Relaxed structures from a DFT study of interstitial H in amorphous In-Ga-Mg oxide (In:Ga:Mg = 1:1:1)

They can include metastable forms and reference structures, such as a clean host or a free molecule. Learned potentials proposed many of the starting structures, and made any amorphous part.

A periodic cell (Ga22HIn22Mg22O88, charge +1), relaxed in r2SCAN:
155
Lattice="12.5103 0 0 0 12.5103 0 0 0 12.5103" pbc="T T T"
O 7.005 7.213 0.098
O 2.529 12.225 0.082
Ga 11.971 3.032 0.349
O 12.42 4.796 0.251
O 2.248 2.941 0.361
O 10.126 2.851 0.422
O 10.222 8.667 0.524
Ga 9.094 10.196 0.574
Mg 6.785 2.172 0.658
O 7.223 4.235 0.682
O 5.766 0.345 0.793
Mg 9.327 1.074 1.042
O 0.545 7.944 1.147
In 2.894 8.033 1.094
O 9.885 11.739 1.138
O 4.962 8.666 1.239
In 5.828 10.744 1.196
O 5.032 2.893 1.39
O 9.752 6.067 1.354
O 7.614 9.837 1.649
Mg 0.346 6.018 1.838
O 0.029 2.04 1.856
In 9.131 4.178 1.886
Mg 6.762 7.958 1.931
O 2.443 6.284 2.001
Mg 1.702 11.904 2.024
O 8.104 2.13 2.135
O 2.438 9.816 2.076
Mg 1.799 2.783 2.259
In 5.968 4.707 2.283
O 0.089 10.944 2.32
In 4.639 1.048 2.37
Mg 10.172 7.711 2.464
Ga 10.907 11.32 2.62
O 2.672 1.129 2.881
Mg 0.561 9.101 2.852
O 4.851 11.392 2.956
O 5.909 6.644 3.132
O 8.35 7.822 3.264
O 10.558 3.498 3.393
O 11.833 7.023 3.39
Ga 11.607 1.99 3.458
O 1.457 4.298 3.493
O 7.71 4.539 3.516
O 10.32 9.743 3.455
Ga 3.466 10.257 3.516
O 10.644 0.403 3.584
O 4.365 4.419 3.592
Ga 2.863 5.506 3.569
Ga 7.584 1.767 3.817
O 7.746 12.392 3.789
O 5.719 1.893 4.036
Ga 7.819 6.291 4.141
Mg 8.336 9.586 4.201
O 2.169 11.44 4.196
Mg 6.133 11.641 4.488
O 3.932 9.002 4.699
Ga 4.854 3.283 4.928
O 0.839 9.119 4.884
O 0.076 2.011 5.045
In 5.104 7.241 5.049
In 2.888 0.677 5.082
O 9.475 5.959 5.149
O 3.074 6.422 5.142
Ga 11.327 6.504 5.077
In 9.288 12.478 5.179
O 8.633 2.183 5.266
In 9.907 3.908 5.327
Mg 11.206 9.556 5.274
O 6.633 9.959 5.273
O 3.185 2.65 5.507
In 1.132 3.772 5.5
O 4.621 12.095 5.644
O 6.968 6.75 5.7
Ga 1.231 10.82 5.719
O 11.907 4.91 5.857
O 9.346 10.466 5.919
In 2.319 8.141 6.152
O 11.999 11.13 6.225
O 11.136 7.887 6.283
Mg 4.696 9.976 6.326
O 5.449 3.887 6.508
O 1.593 0.162 6.677
O 7.366 0.183 6.73
Mg 12.234 0.943 6.697
O 10.277 0.592 6.92
Mg 8.611 6.822 6.852
O 2.623 10.18 6.85
O 4.58 8.014 7.042
Mg 7.57 10.419 7.025
Ga 5.58 0.16 7.16
O 2.128 4.209 7.287
O 9.718 3.564 7.374
Mg 3.762 3.12 7.455
In 8.622 1.765 7.568
In 10.471 11.13 7.73
O 7.962 8.51 7.795
O 1.282 7.398 7.883
O 5.607 10.887 7.853
O 4.416 1.282 7.967
Ga 6.399 4.195 8.076
O 9.985 6.162 8.141
O 7.314 5.776 8.215
Ga 1.602 5.569 8.298
In 11.6 7.441 8.308
In 2.474 11.748 8.344
O 12.12 2.354 8.355
Ga 11.152 4.049 8.423
In 6.12 7.619 8.363
O 7.082 2.591 8.683
O 8.619 11.114 8.741
O 12.419 5.329 8.938
H 1.254 1.649 8.951
O 10.987 9.4 9.008
O 4.755 3.989 9.073
O 11.755 12.029 9.293
O 1.796 1.002 9.45
Ga 8.863 5.731 9.54
O 1.511 10.016 9.511
Mg 5.381 1.916 9.565
O 9.639 1.427 9.711
In 8.663 9.172 9.704
Ga 5.489 10.873 9.719
Ga 11.522 1.301 9.767
O 2.523 5.993 9.833
O 6.338 9.214 9.905
Mg 1.785 7.89 9.98
Ga 12.267 10.39 9.982
O 3.708 11.516 9.964
O 6.19 0.064 10.151
O 10.452 4.368 10.193
Ga 4.184 5.373 10.164
O 5.424 6.734 10.201
In 8.259 12.39 10.442
O 9.072 7.303 10.522
O 7.822 4.632 10.588
O 12.394 7.482 10.76
Mg 12.025 5.497 10.956
In 9.039 3.045 11.051
O 4.171 1.909 11.191
O 12.345 1.876 11.369
In 2.477 10.479 11.435
O 8.604 10.523 11.363
In 1.923 1.412 11.487
O 3.028 8.45 11.527
Mg 4.697 0.047 11.635
In 5.427 8.362 11.641
Mg 6.557 5.467 11.779
O 0.114 10.223 11.767
O 5.03 10.554 11.796
O 8.102 1.362 11.95
O 4.598 4.903 11.909
Ga 12.014 8.553 12.289
Ga 3.985 3.29 12.436
Mg 8.975 7.102 12.438

A periodic cell (Ga22HIn22Mg22O88, charge +1), relaxed in HSE06:
155
Lattice="12.5103 0 0 0 12.5103 0 0 0 12.5103" pbc="T T T"
O 6.981 7.202 0.092
O 2.506 12.203 0.066
O 12.419 4.794 0.248
O 2.257 2.918 0.36
O 10.123 2.853 0.425
Ga 11.969 3.031 0.357
O 10.216 8.67 0.525
Ga 9.096 10.206 0.561
Mg 6.786 2.174 0.667
O 7.214 4.229 0.692
O 5.754 0.341 0.796
Mg 9.314 1.077 1.033
In 2.884 8.046 1.097
O 0.547 7.961 1.153
O 4.948 8.662 1.22
In 5.806 10.741 1.183
O 9.873 11.743 1.162
O 5.029 2.891 1.388
O 9.722 6.066 1.351
O 7.589 9.83 1.577
Mg 0.35 6.04 1.816
O 0.023 2.057 1.873
In 9.128 4.178 1.888
Mg 6.756 7.963 1.92
O 2.436 6.303 2.004
Mg 1.709 11.887 2.018
O 8.104 2.127 2.14
O 2.443 9.814 2.096
Mg 1.805 2.764 2.261
In 5.974 4.71 2.288
O 0.087 10.955 2.333
In 4.652 1.052 2.375
Mg 10.162 7.71 2.449
Ga 10.904 11.324 2.636
O 2.69 1.111 2.879
Mg 0.563 9.114 2.853
O 4.859 11.385 2.949
O 5.914 6.65 3.125
O 8.348 7.835 3.263
O 10.535 3.483 3.401
O 11.816 7.018 3.364
Ga 11.597 1.988 3.47
O 1.494 4.279 3.499
O 7.71 4.554 3.501
O 10.324 9.75 3.474
Ga 3.473 10.264 3.527
O 10.654 0.392 3.62
O 4.378 4.436 3.591
Ga 2.87 5.512 3.56
Ga 7.591 1.784 3.829
O 7.746 12.417 3.819
O 5.726 1.918 4.022
Ga 7.821 6.299 4.132
O 2.181 11.443 4.21
Mg 8.367 9.557 4.263
Mg 6.145 11.618 4.474
O 3.958 9.017 4.705
Ga 4.845 3.288 4.921
O 0.858 9.118 4.885
Ga 11.316 6.505 5.047
In 5.11 7.251 5.041
In 2.906 0.666 5.095
O 0.061 2.025 5.06
O 3.089 6.451 5.117
O 9.467 5.956 5.152
In 9.28 12.483 5.198
O 8.637 2.207 5.278
In 9.929 3.918 5.337
Mg 11.222 9.562 5.278
O 6.66 9.963 5.284
O 3.188 2.636 5.498
In 1.128 3.77 5.488
O 4.645 12.103 5.633
O 6.966 6.756 5.684
Ga 1.238 10.815 5.719
O 11.915 4.919 5.804
O 9.358 10.475 5.933
In 2.333 8.143 6.152
O 12.014 11.117 6.246
O 11.148 7.883 6.253
Mg 4.712 9.976 6.33
O 5.436 3.904 6.495
O 1.602 0.152 6.681
Mg 12.238 0.937 6.698
O 7.386 0.204 6.755
O 10.279 0.59 6.926
Mg 8.581 6.82 6.857
O 2.626 10.173 6.852
O 4.592 8.017 7.037
Mg 7.577 10.429 7.037
Ga 5.595 0.167 7.151
O 2.12 4.216 7.265
Mg 3.761 3.128 7.443
O 9.766 3.558 7.377
In 8.632 1.786 7.564
In 10.475 11.131 7.734
O 7.94 8.514 7.804
O 5.621 10.897 7.846
O 4.448 1.306 7.947
O 1.276 7.39 7.867
Ga 6.379 4.202 8.061
O 7.287 5.785 8.225
O 9.952 6.205 8.153
Ga 1.591 5.565 8.289
In 11.594 7.433 8.261
O 12.137 2.319 8.39
In 6.107 7.634 8.374
In 2.441 11.713 8.351
Ga 11.174 3.993 8.468
O 7.091 2.616 8.671
O 8.631 11.11 8.743
O 12.402 5.328 8.915
H 1.247 1.606 8.971
O 10.997 9.381 8.985
O 4.745 4 9.061
O 11.736 12.006 9.312
O 1.783 0.961 9.47
Ga 8.843 5.761 9.541
O 1.503 10.012 9.513
Mg 5.387 1.921 9.553
O 9.642 1.428 9.727
In 8.66 9.179 9.699
Ga 5.49 10.878 9.707
Ga 11.521 1.271 9.795
O 2.507 5.981 9.825
O 6.332 9.223 9.916
O 3.71 11.498 9.938
Mg 1.763 7.869 10.004
Ga 12.255 10.365 9.981
O 6.198 0.06 10.149
O 10.472 4.349 10.205
Ga 4.173 5.376 10.158
O 5.385 6.757 10.192
In 8.262 12.395 10.437
O 9.04 7.324 10.532
O 7.851 4.648 10.609
O 12.391 7.47 10.781
Mg 12.022 5.497 10.953
In 9.046 3.05 11.059
O 4.17 1.9 11.18
O 8.652 10.545 11.342
O 12.348 1.858 11.389
In 2.487 10.476 11.414
In 1.921 1.397 11.495
O 3.007 8.454 11.537
Mg 4.711 0.05 11.625
In 5.425 8.362 11.64
Mg 6.555 5.452 11.787
O 0.105 10.206 11.757
O 5.011 10.557 11.792
O 8.097 1.372 11.943
O 4.6 4.881 11.886
Ga 12.009 8.549 12.295
Ga 3.989 3.273 12.429
Mg 8.952 7.106 12.442

A periodic cell (Ga22HIn22Mg22O88, charge +1), relaxed in r2SCAN:
155
Lattice="12.5103 0 0 0 12.5103 0 0 0 12.5103" pbc="T T T"
O 7.022 7.207 0.096
O 12.436 4.861 0.241
O 2.629 12.152 0.195
Ga 12.028 3.093 0.345
O 10.182 2.849 0.402
O 2.337 2.976 0.466
O 10.217 8.664 0.514
Mg 6.83 2.151 0.643
Ga 9.088 10.186 0.567
O 7.254 4.239 0.671
O 5.8 0.337 0.812
Mg 9.39 1.071 1.038
O 0.542 7.983 1.12
In 2.901 8.071 1.082
O 9.901 11.725 1.102
O 4.974 8.677 1.24
In 5.857 10.744 1.257
O 5.108 2.876 1.405
O 9.772 6.072 1.35
O 7.648 9.834 1.703
O 0.067 2.08 1.84
Mg 0.355 6.064 1.823
In 9.15 4.182 1.866
Mg 6.764 7.943 1.927
O 2.433 6.333 2.015
O 8.147 2.128 2.111
Mg 1.743 11.86 2.094
O 2.448 9.793 2.151
Mg 1.827 2.799 2.331
In 5.988 4.701 2.28
O 0.107 10.922 2.301
In 4.641 1.037 2.369
Mg 10.172 7.72 2.462
Ga 10.928 11.307 2.577
O 2.681 1.12 2.91
Mg 0.573 9.083 2.879
O 4.863 11.407 3.004
O 5.908 6.633 3.133
O 8.347 7.816 3.257
Ga 11.624 2.011 3.423
O 10.571 3.514 3.377
O 11.845 7.061 3.397
O 10.312 9.761 3.44
O 10.657 0.421 3.505
O 1.449 4.329 3.519
O 7.728 4.536 3.509
O 4.342 4.396 3.554
Ga 2.862 5.527 3.567
Ga 3.484 10.27 3.57
O 7.744 12.382 3.746
Ga 7.573 1.76 3.773
O 5.716 1.879 4.046
Ga 7.815 6.292 4.135
Mg 8.289 9.625 4.114
O 2.144 11.43 4.231
Mg 6.14 11.726 4.582
O 3.916 8.994 4.734
Ga 4.821 3.278 4.913
O 0.819 9.124 4.927
O 0.104 2.003 5
In 2.834 0.68 5.106
O 9.477 5.975 5.13
O 3.081 6.424 5.147
Ga 11.328 6.52 5.08
In 5.103 7.245 5.057
In 9.319 12.464 5.093
O 8.628 2.183 5.209
In 9.889 3.923 5.299
Mg 11.182 9.559 5.271
O 6.6 9.969 5.251
O 3.158 2.649 5.512
In 1.113 3.786 5.517
O 6.959 6.719 5.7
O 4.556 12.097 5.682
Ga 1.217 10.818 5.778
O 11.881 4.912 5.857
O 9.315 10.478 5.883
In 2.316 8.142 6.169
O 11.963 11.154 6.22
O 11.112 7.894 6.296
Mg 4.672 9.973 6.344
O 5.384 3.892 6.5
O 7.247 0.185 6.628
Mg 12.188 0.946 6.634
O 1.555 0.162 6.723
Mg 8.617 6.819 6.835
O 10.215 0.606 6.859
O 2.617 10.185 6.893
Mg 7.541 10.396 6.993
O 4.573 8.004 7.053
Ga 5.505 0.151 7.207
O 9.657 3.573 7.341
O 2.124 4.253 7.28
In 8.494 1.784 7.424
Mg 3.711 3.118 7.458
In 10.403 11.157 7.694
O 7.964 8.492 7.76
O 1.265 7.413 7.896
O 5.585 10.876 7.867
O 4.273 1.22 8.032
Ga 6.339 4.205 8.063
O 9.979 6.149 8.138
O 12.084 2.384 8.217
O 7.293 5.761 8.213
Ga 1.586 5.586 8.317
In 11.581 7.462 8.328
Ga 11.112 4.053 8.38
In 6.119 7.601 8.354
In 2.538 11.799 8.381
O 6.96 2.562 8.579
O 8.558 11.099 8.713
O 12.397 5.323 8.926
O 10.941 9.451 8.991
O 4.7 3.99 9.083
H 10.181 0.902 9.338
O 11.547 12.165 9.361
O 9.348 1.383 9.501
Ga 8.842 5.698 9.523
O 1.412 10.05 9.486
Ga 12.459 1.317 9.636
Mg 5.328 1.92 9.572
In 8.662 9.147 9.671
Ga 5.505 10.822 9.737
O 1.644 0.64 9.768
O 2.501 6.021 9.857
O 6.369 9.168 9.865
Mg 1.764 7.936 9.964
Ga 12.188 10.5 9.951
O 3.731 11.389 10.027
O 6.141 0.076 10.11
O 10.451 4.344 10.168
Ga 4.16 5.387 10.182
O 5.419 6.73 10.21
O 9.055 7.27 10.508
In 8.164 12.325 10.453
O 7.818 4.557 10.554
O 12.362 7.506 10.728
Mg 12.027 5.506 10.932
In 9.103 3.013 11.037
O 4.197 1.886 11.248
O 8.608 10.483 11.347
O 0.017 2.039 11.363
In 2.313 10.528 11.41
O 3.001 8.533 11.525
In 5.462 8.378 11.642
In 2.043 1.386 11.667
O 0.039 10.278 11.743
Mg 4.734 12.492 11.654
Mg 6.584 5.459 11.755
O 5.285 10.547 11.792
O 8.166 1.34 11.93
O 4.626 4.911 11.916
Ga 11.999 8.578 12.265
Mg 8.99 7.1 12.431
Ga 4.049 3.305 12.476

A periodic cell (Ga22HIn22Mg22O88, charge +1), relaxed in HSE06:
155
Lattice="12.5103 0 0 0 12.5103 0 0 0 12.5103" pbc="T T T"
O 7 7.198 0.093
O 12.436 4.853 0.234
O 2.607 12.13 0.182
Ga 12.029 3.085 0.349
O 10.181 2.849 0.406
O 2.347 2.95 0.466
O 10.212 8.668 0.512
Ga 9.091 10.197 0.556
Mg 6.831 2.152 0.654
O 7.246 4.232 0.68
O 5.789 0.335 0.815
Mg 9.376 1.075 1.029
O 0.541 7.994 1.12
In 2.891 8.081 1.081
O 9.892 11.731 1.127
O 4.96 8.674 1.219
In 5.842 10.74 1.24
O 9.746 6.07 1.345
O 5.105 2.877 1.404
O 7.627 9.828 1.641
Mg 0.357 6.082 1.797
O 0.058 2.094 1.859
In 9.148 4.182 1.871
Mg 6.76 7.95 1.92
O 2.425 6.348 2.014
O 8.147 2.126 2.118
Mg 1.748 11.843 2.091
O 2.449 9.787 2.165
Mg 1.831 2.777 2.331
In 5.993 4.704 2.285
O 0.104 10.93 2.317
In 4.655 1.041 2.376
Mg 10.164 7.72 2.447
Ga 10.925 11.313 2.598
O 2.7 1.105 2.91
Mg 0.571 9.09 2.878
O 4.867 11.396 2.989
O 5.914 6.639 3.125
O 8.348 7.827 3.257
Ga 11.612 2.008 3.437
O 10.546 3.497 3.387
O 11.832 7.062 3.371
O 10.666 0.408 3.549
O 1.485 4.308 3.522
O 7.726 4.55 3.492
O 10.316 9.766 3.459
O 4.357 4.419 3.556
Ga 2.867 5.532 3.556
Ga 3.487 10.271 3.575
Ga 7.58 1.784 3.79
O 7.742 12.414 3.777
O 5.721 1.909 4.032
Ga 7.817 6.297 4.127
Mg 8.325 9.592 4.184
O 2.159 11.432 4.24
Mg 6.148 11.692 4.554
O 3.944 9.007 4.737
Ga 4.811 3.286 4.907
O 0.838 9.122 4.928
O 0.084 2.019 5.019
In 5.106 7.249 5.049
In 2.857 0.668 5.116
O 9.47 5.973 5.134
O 3.091 6.452 5.122
Ga 11.317 6.526 5.05
In 9.305 12.473 5.117
O 8.627 2.214 5.229
In 9.917 3.935 5.314
Mg 11.201 9.566 5.276
O 6.63 9.971 5.262
O 3.16 2.636 5.503
In 1.11 3.784 5.502
O 6.956 6.725 5.684
O 4.587 12.102 5.665
O 11.893 4.925 5.797
Ga 1.226 10.813 5.775
O 9.328 10.486 5.896
In 2.33 8.143 6.169
O 11.98 11.142 6.243
O 11.125 7.892 6.27
Mg 4.688 9.971 6.347
O 5.368 3.909 6.49
Mg 12.196 0.939 6.638
O 1.57 0.151 6.723
O 7.275 0.204 6.667
Mg 8.588 6.824 6.838
O 10.22 0.605 6.866
O 2.623 10.178 6.89
O 4.582 8.005 7.046
Mg 7.547 10.41 7.007
Ga 5.522 0.155 7.195
O 9.707 3.568 7.349
O 2.11 4.251 7.261
In 8.506 1.808 7.431
Mg 3.707 3.121 7.447
In 10.408 11.159 7.696
O 7.941 8.5 7.767
O 1.259 7.401 7.881
O 5.595 10.884 7.861
O 4.306 1.241 8.008
Ga 6.314 4.217 8.05
O 7.26 5.775 8.224
O 9.941 6.201 8.153
O 12.101 2.342 8.254
Ga 1.571 5.577 8.307
In 11.575 7.452 8.286
Ga 11.135 3.982 8.435
In 6.104 7.62 8.366
In 2.508 11.763 8.387
O 6.971 2.596 8.577
O 8.573 11.096 8.718
O 12.376 5.319 8.901
O 10.946 9.435 8.969
O 4.687 4.002 9.072
H 10.172 0.909 9.333
O 11.545 12.139 9.37
O 9.345 1.385 9.509
Ga 8.814 5.739 9.52
O 1.406 10.041 9.482
Mg 5.333 1.923 9.557
Ga 12.461 1.27 9.669
In 8.659 9.156 9.665
Ga 5.502 10.826 9.729
O 1.646 0.606 9.785
O 2.48 6.005 9.85
O 6.366 9.177 9.873
Ga 12.178 10.472 9.947
Mg 1.742 7.915 9.982
O 3.728 11.376 10.006
O 6.148 0.072 10.11
O 10.478 4.312 10.187
Ga 4.147 5.391 10.178
O 5.376 6.757 10.203
In 8.165 12.331 10.448
O 9.022 7.296 10.519
O 7.849 4.587 10.578
O 12.354 7.493 10.741
Mg 12.024 5.503 10.927
In 9.101 3.026 11.051
O 4.197 1.878 11.238
O 8.64 10.506 11.332
O 0.03 2.009 11.385
In 2.312 10.523 11.391
O 2.971 8.536 11.534
In 5.465 8.379 11.641
Mg 4.745 12.494 11.645
In 2.053 1.368 11.671
O 0.038 10.258 11.729
Mg 6.58 5.447 11.768
O 5.269 10.548 11.786
O 8.162 1.353 11.923
O 4.627 4.89 11.894
Ga 11.994 8.571 12.267
Mg 8.969 7.105 12.435
Ga 4.053 3.291 12.471

A periodic cell (Ga22HIn22Mg22O88, charge +1), relaxed in r2SCAN:
155
Lattice="12.5103 0 0 0 12.5103 0 0 0 12.5103" pbc="T T T"
O 7.025 7.221 0.075
O 2.582 12.237 0.14
O 12.457 4.852 0.29
O 2.283 2.941 0.416
O 10.143 2.859 0.4
Ga 11.987 3.091 0.361
O 10.213 8.67 0.512
Mg 6.795 2.161 0.645
Ga 9.096 10.204 0.565
O 7.223 4.242 0.727
O 5.773 0.344 0.794
Mg 9.348 1.081 0.998
In 2.893 8.04 1.112
O 0.489 7.964 1.221
In 5.841 10.746 1.209
O 9.876 11.743 1.151
O 4.97 8.653 1.258
O 5.054 2.886 1.389
O 9.743 6.077 1.357
O 7.626 9.836 1.661
In 9.148 4.176 1.84
O 0.011 2.083 1.854
Mg 0.349 6.03 1.915
Mg 6.784 7.95 1.911
O 2.45 6.291 2.025
Mg 1.702 11.954 2.029
O 8.107 2.099 2.119
O 2.419 9.821 2.076
In 4.572 1.034 2.315
Mg 1.775 2.816 2.31
In 5.987 4.671 2.336
O 0.086 11.018 2.297
Mg 10.2 7.691 2.486
Ga 10.901 11.34 2.633
O 2.637 1.144 2.905
Mg 0.566 9.2 2.855
O 4.812 11.395 2.943
O 5.96 6.628 3.147
O 8.367 7.847 3.265
O 10.532 3.52 3.417
O 10.371 9.726 3.439
Ga 11.578 2.009 3.455
O 11.79 6.886 3.482
Ga 3.434 10.27 3.517
O 10.608 0.423 3.59
O 1.441 4.34 3.559
O 4.354 4.39 3.595
O 7.777 4.544 3.575
Ga 2.874 5.522 3.603
Ga 7.5 1.606 3.728
O 7.703 12.246 3.756
O 5.66 1.83 3.996
Ga 7.797 6.344 4.136
Mg 8.317 9.65 4.13
O 2.131 11.431 4.208
Mg 6.06 11.591 4.495
O 3.901 9.037 4.715
Ga 4.829 3.228 4.919
O 0.811 9.105 4.889
O 0.162 1.988 4.954
In 2.836 0.67 5.095
O 3.128 6.461 5.143
In 5.136 7.337 5.056
O 8.478 2.066 5.197
In 9.469 3.877 5.167
O 9.447 5.958 5.181
Ga 11.298 6.399 5.171
In 9.235 12.463 5.176
Mg 11.179 9.493 5.291
O 6.586 9.907 5.263
O 3.166 2.634 5.532
In 1.114 3.755 5.555
O 6.967 6.745 5.723
Ga 1.201 10.814 5.749
O 4.583 12.093 5.67
O 9.305 10.444 5.887
O 11.896 4.871 6.125
In 2.307 8.15 6.151
O 11.96 11.077 6.218
O 11.064 7.826 6.345
Mg 4.619 10.011 6.369
O 5.46 3.829 6.484
Mg 12.203 0.989 6.598
O 1.539 0.149 6.684
O 7.342 0.193 6.761
O 10.269 0.595 6.85
Mg 8.653 6.863 6.831
O 2.585 10.189 6.886
Mg 7.548 10.391 7.005
O 4.558 8.046 7.054
Ga 5.556 0.158 7.182
O 9.58 3.591 7.241
O 2.183 4.296 7.264
Mg 3.741 3.118 7.465
In 8.645 1.741 7.649
In 10.449 11.154 7.714
O 7.971 8.48 7.811
O 1.3 7.443 7.9
O 5.604 10.878 7.858
O 4.384 1.279 8.002
Ga 6.365 4.186 8.043
Ga 11.187 4.212 7.984
O 12.085 2.451 8.104
O 7.249 5.792 8.233
O 9.997 6.049 8.197
Ga 1.613 5.616 8.299
In 11.597 7.453 8.374
In 6.09 7.668 8.364
In 2.404 11.786 8.403
O 7.078 2.652 8.748
O 8.589 11.102 8.697
O 12.413 5.389 8.909
O 10.969 9.399 9.021
O 4.729 4.019 9.056
O 11.62 12.016 9.306
Ga 12.155 1.286 9.548
Ga 8.701 5.883 9.479
O 1.483 10.008 9.536
O 1.473 0.728 9.647
O 9.581 1.41 9.598
Mg 5.388 1.915 9.576
In 8.658 9.231 9.705
Ga 5.496 10.881 9.725
O 2.491 6 9.883
O 6.345 9.22 9.906
Mg 1.797 7.942 9.98
Ga 12.241 10.421 9.99
O 3.715 11.498 9.979
O 6.197 0.073 10.145
O 10.798 4.089 10.246
Ga 4.173 5.392 10.167
O 5.418 6.749 10.199
H 11.479 3.402 10.401
In 8.292 12.418 10.397
O 9.085 7.37 10.491
O 8.085 4.734 10.729
O 12.416 7.511 10.783
In 9.101 2.959 10.945
Mg 12.205 5.535 10.961
O 4.169 1.916 11.192
O 12.42 2.12 11.273
In 2.434 10.521 11.448
O 8.602 10.563 11.362
In 1.968 1.425 11.507
Mg 4.71 0.036 11.633
In 5.426 8.374 11.649
O 3.016 8.484 11.554
Mg 6.6 5.454 11.802
O 0.1 10.247 11.783
O 5.075 10.551 11.805
O 8.11 1.373 11.938
O 4.642 4.892 11.89
Ga 12.014 8.575 12.318
Mg 8.999 7.092 12.41
Ga 4 3.303 12.45

A periodic cell (Ga22HIn22Mg22O88, charge +1), relaxed in HSE06:
155
Lattice="12.5103 0 0 0 12.5103 0 0 0 12.5103" pbc="T T T"
O 7.005 7.207 0.071
O 2.561 12.217 0.124
O 12.455 4.848 0.284
O 2.301 2.924 0.422
O 10.146 2.854 0.403
Ga 11.99 3.087 0.36
O 10.205 8.674 0.511
Ga 9.095 10.213 0.553
Mg 6.8 2.157 0.654
O 7.224 4.237 0.743
O 5.758 0.338 0.798
Mg 9.337 1.078 0.999
In 2.883 8.051 1.114
O 0.472 7.982 1.233
O 4.956 8.643 1.237
In 5.818 10.741 1.198
O 9.867 11.741 1.174
O 5.061 2.886 1.39
O 9.724 6.076 1.351
O 7.599 9.827 1.591
In 9.152 4.176 1.838
O 0.008 2.099 1.867
Mg 0.341 6.049 1.896
Mg 6.78 7.955 1.902
O 2.433 6.313 2.028
Mg 1.713 11.943 2.026
O 8.107 2.097 2.125
O 2.422 9.817 2.096
In 4.585 1.039 2.323
Mg 1.781 2.8 2.315
In 6 4.673 2.345
O 0.088 11.036 2.312
Mg 10.201 7.685 2.48
Ga 10.9 11.343 2.649
O 2.654 1.128 2.903
Mg 0.57 9.221 2.857
O 4.817 11.384 2.936
O 5.97 6.632 3.144
O 8.371 7.859 3.264
O 10.512 3.508 3.423
Ga 11.569 2.008 3.462
O 11.771 6.855 3.475
O 10.388 9.725 3.46
Ga 3.438 10.272 3.53
O 10.611 0.417 3.616
O 1.47 4.323 3.57
O 4.365 4.414 3.59
O 7.786 4.559 3.567
Ga 2.873 5.529 3.593
Ga 7.495 1.615 3.736
O 7.698 12.266 3.776
O 5.659 1.861 3.985
Ga 7.798 6.354 4.13
Mg 8.356 9.614 4.204
O 2.146 11.435 4.222
Mg 6.073 11.555 4.479
O 3.931 9.047 4.721
Ga 4.813 3.242 4.913
O 0.834 9.108 4.89
O 0.146 2.001 4.964
In 2.86 0.659 5.108
O 3.131 6.488 5.122
In 5.133 7.329 5.055
O 8.467 2.08 5.202
In 9.456 3.88 5.163
O 9.437 5.956 5.197
Ga 11.288 6.389 5.167
In 9.221 12.47 5.191
Mg 11.204 9.496 5.303
O 6.619 9.905 5.277
O 3.165 2.622 5.524
In 1.111 3.751 5.548
O 6.96 6.745 5.709
O 4.611 12.096 5.655
Ga 1.211 10.814 5.752
O 9.322 10.455 5.899
O 11.905 4.871 6.122
In 2.32 8.155 6.157
O 11.977 11.066 6.243
O 11.098 7.822 6.329
Mg 4.637 10.007 6.373
O 5.432 3.866 6.471
Mg 12.204 0.986 6.594
O 1.551 0.144 6.685
O 7.363 0.203 6.78
O 10.269 0.598 6.848
Mg 8.612 6.838 6.848
O 2.595 10.188 6.887
O 4.57 8.046 7.049
Mg 7.56 10.397 7.018
Ga 5.575 0.162 7.169
O 9.601 3.588 7.228
O 2.168 4.295 7.255
Mg 3.736 3.124 7.456
In 8.645 1.758 7.651
In 10.455 11.171 7.719
O 7.956 8.476 7.819
O 1.302 7.435 7.892
O 5.615 10.887 7.853
O 4.407 1.292 7.976
Ga 6.335 4.198 8.034
Ga 11.203 4.197 7.967
O 12.095 2.439 8.112
O 7.225 5.8 8.247
O 9.977 6.071 8.207
Ga 1.602 5.611 8.298
In 11.59 7.451 8.347
In 6.079 7.684 8.375
In 2.392 11.765 8.404
O 7.055 2.666 8.711
O 8.605 11.093 8.699
O 12.395 5.395 8.896
O 4.707 4.032 9.047
O 10.979 9.395 9.007
O 11.637 12.026 9.306
Ga 12.217 1.281 9.547
Ga 8.684 5.892 9.487
O 1.476 10.011 9.534
O 9.517 1.414 9.593
Mg 5.385 1.914 9.56
O 1.511 0.724 9.655
In 8.659 9.233 9.699
Ga 5.493 10.882 9.716
O 2.47 5.987 9.885
O 6.343 9.229 9.913
Mg 1.773 7.927 10
Ga 12.233 10.417 9.984
O 3.715 11.482 9.959
O 6.196 0.067 10.145
Ga 4.159 5.398 10.167
O 5.368 6.781 10.187
O 10.811 4.066 10.258
H 11.489 3.381 10.406
In 8.281 12.418 10.395
O 9.046 7.38 10.5
O 8.09 4.722 10.727
O 12.404 7.5 10.797
In 9.107 2.954 10.954
Mg 12.191 5.53 10.957
O 4.173 1.909 11.188
O 12.442 2.107 11.277
O 8.646 10.579 11.341
In 2.434 10.518 11.427
In 1.984 1.416 11.52
Mg 4.721 0.034 11.625
In 5.429 8.373 11.648
O 2.984 8.492 11.567
Mg 6.609 5.433 11.815
O 0.091 10.235 11.768
O 5.062 10.548 11.802
O 8.11 1.374 11.943
O 4.653 4.874 11.871
Ga 12.005 8.575 12.319
Ga 4.013 3.292 12.449
Mg 8.981 7.104 12.418
